Al2(HPO3)3 [P63/m], (10-10) surface, ending in H over P, from the bulk band edges | HSE06 | IP 8.20 eV
MoMn2P12 [C2/c], (20-1) surface, ending in P over P, P and P, from the bulk band edges | HSE06 | IP 5.81 eV
orthorhombic O4RhV [Cmcm], (112) slab, top layer a half-occupied layer of O, then a half-occupied layer of O and O, from the bulk band edges | HSE06 | IP 8.03 eV
luzonite-type In0.25Ga0.75P, (210) slab, top layer P, then 2 Ga, from the bulk band edges | r2SCAN | IP 5.19 eV
tetragonal MgN2Zr [I41/amd], (100) slab, top layer MgN2Zr, then MgN2Zr, from the bulk band edges | HSE06 | IP 4.64 eV
Rb2Ni(H2P2O7)2·2H2O [P-1], (010) surface, ending in half a plane of O over H and O, from the bulk band edges | HSE06 | IP 8.40 eV
SnF4 [I41/amd], (101) surface, ending in F over F and 2 F, from the bulk band edges | r2SCAN | IP 11.01 eV
CaCu2F9 [P321], (01-11) surface, ending in F over F and F, from the bulk band edges | HSE06 (remark: The work function lies outside the usual range, so it may be wrong; The electron affinity lies outside the usual range, so it may be wrong) | IP 9.13 eV